DFT results

Formula  Space group  Method  Remark  ΔH_f [eV/atom]
Zn3GeO4  R3m  vdW-DF  doubtful: it includes the strain energy of another functional's geometry  -1.4
hexagonal tungsten sulfide selenide  P-6m2  SevenNet-l3i5 (machine-learned potential)  doubtful: it includes the strain energy of another functional's geometry  -0.7